{"compound": "O9 Rh1 Ru2 Sr3", "space_group": "P-3m1", "method": "r2SCAN", "volume [Å³ per atom]": 12.3}